derived from evGW0 from r²SCAN and from G0W0@r²SCAN gives TiSi7C8 (P3m1, No. 156) a band gap increase from G0W0 to evGW0 of 0.13 eV.